neodymium manganite (NdMnO$_3$) (Pm$\bar{3}$m)
functional: PBEsol
remark: not the ground state
formation energy from the elements: -2.62 eV/atom

Mn$_6$NbO$_{12}$ (R$\bar{3}$)
functional: PBE+U
formation energy from the elements: -2.09 eV/atom

SnGeSb4Te8 (P2/m)
functional: rSCAN
remark: doubtful: it includes the strain energy of another functional's geometry
formation energy from the elements: 0.00 eV/atom

ZrHf7Si8 (Cmmm)
functional: PBE
remark: doubtful: it includes the strain energy of another functional's geometry
formation energy from the elements: -0.47 eV/atom

WTi$_2$N$_3$ (P$\bar{3}$m1)
functional: MACE-MPA-0 (machine-learned potential)
formation energy from the elements: -1.19 eV/atom

HfSiGe$_2$ (P$\bar{4}$m2)
functional: PBEsol
formation energy from the elements: 0.40 eV/atom

Mo$_3$Ru$_5$ (R32)
functional: PET-OMat-S (machine-learned potential)
formation energy from the elements: 0.13 eV/atom

MoTiN$_2$ (P$\bar{6}$)
functional: PET-OMat-S (machine-learned potential)
formation energy from the elements: -1.01 eV/atom

Sn$_2$Au$_2$PdSb (P$\bar{4}$m2)
functional: LDA
formation energy from the elements: -0.06 eV/atom

WV$_3$O$_8$ (Cmmm)
functional: LAK
remark: doubtful: it includes the strain energy of another functional's geometry
formation energy from the elements: -2.68 eV/atom

Sn$_8$AuPd (C222)
functional: PBE
formation energy from the elements: -0.15 eV/atom

TlAgSTe (P1)
functional: LDA
remark: doubtful: it includes the strain energy of another functional's geometry
formation energy from the elements: -0.07 eV/atom